Computed values

* AlNb2Mo (Immm): DFT (PBEsol) density of states within about 0.2 eV of the Fermi level 0.843 states/eV per atom, mean Fermi velocity 3.028 10⁵ m/s, shear modulus (Hill average) 64.32 GPa, Young's modulus (Hill average) 172.4 GPa, Poisson's ratio (Hill average) 0.340, longitudinal speed of sound in a polycrystal 5.839 km/s
* LaFeO3 (Pm-3m): DFT (PBEsol) density of states within about 0.2 eV of the Fermi level 0.503 states/eV per atom, spin polarisation near the Fermi level -65.62 %, largest spin moment on one atom 2.366 μB [expt.: LaFeO3 (Pnma): ordered moment 4.6 μB (for Fe)]
* orthorhombic CaCe3Se4 (Cmmm, orthorhombic): DFT (PBEsol) density of states within about 0.2 eV of the Fermi level 2.975 states/eV per atom, spin polarisation near the Fermi level 72.71 %, shear modulus (Hill average) 40.58 GPa, Young's modulus (Hill average) 101.2 GPa, largest spin moment on one atom 0.888 μB, Poisson's ratio (Hill average) 0.247
* trigonal Pt2Ni3Pb4 (P3m1, trigonal), at 3 GPa: r2SCAN+SOC density of states within about 0.2 eV of the Fermi level 0.494 states/eV per atom
* trigonal TiRu2MoN4 (P-3m1, trigonal), at 6 GPa: mBEEF density of states within about 0.2 eV of the Fermi level 0.826 states/eV per atom
* hexagonal Zr6GaSi (P-6m2, hexagonal): DFT (PBEsol) density of states within about 0.2 eV of the Fermi level 0.636 states/eV per atom
* cubic YMgAl4 (F-43m, cubic): DFT-LDA density of states within about 0.2 eV of the Fermi level 0.719 states/eV per atom
* Ag3Al5 (Cm), -2% biaxial strain in the (001) plane: DFT (PBEsol) density of states within about 0.2 eV of the Fermi level 0.255 states/eV per atom, energy relative to the unstrained cell 7.112 meV/atom, mean in-plane stress, positive in tension -3.772 GPa
* Ru7Pb3 (C2/m): DFT (PBEsol) density of states within about 0.2 eV of the Fermi level 1.231 states/eV per atom
* trigonal Ti2ZrSe5Te (P3m1, trigonal), biaxially strained by -1.5% in the (0001) plane: DFT-LDA density of states within about 0.2 eV of the Fermi level 0.300 states/eV per atom
* ZnWN2 (P63mc), at 5 GPa: DFT (r2SCAN) density of states within about 0.2 eV of the Fermi level 0.018 states/eV per atom
* tetragonal PuGa (P4/mmm, tetragonal): WC (remark: not the ground state) density of states within about 0.2 eV of the Fermi level 2.007 states/eV per atom, mean Fermi velocity 1.946 10⁵ m/s, spin polarisation near the Fermi level 70.21 %, largest spin moment on one atom 4.851 μB
* tetragonal Sc2HfTiRu2Co2 (P4mm, tetragonal), [001], [110] shear strain component = +2.25%: DFT (r2SCAN) density of states within about 0.2 eV of the Fermi level 0.392 states/eV per atom, spin polarisation near the Fermi level 38.93 %, largest spin moment on one atom 1.240 μB, energy relative to the unstrained cell 1.627 meV/atom, shear stress 1.552 GPa
* orthorhombic Co5Zn3 (Cmmm, orthorhombic): DFT (PBEsol) density of states within about 0.2 eV of the Fermi level 1.357 states/eV per atom, spin polarisation near the Fermi level -80.90 %, largest spin moment on one atom 1.587 μB
* tetragonal V2CrMn (P4/mmm, tetragonal): DFT (PBEsol) density of states within about 0.2 eV of the Fermi level 0.580 states/eV per atom, mean Fermi velocity 4.542 10⁵ m/s, shear modulus (Hill average) 110.5 GPa, Young's modulus (Hill average) 289.4 GPa, elastic constant C11 392.7 GPa, elastic constant C12 230.2 GPa
* trigonal Hf2NbSe3Te3 (P3m1, trigonal), biaxially strained by +1% in the (0001) plane: hybrid DFT (HSE06) density of states within about 0.2 eV of the Fermi level 0.329 states/eV per atom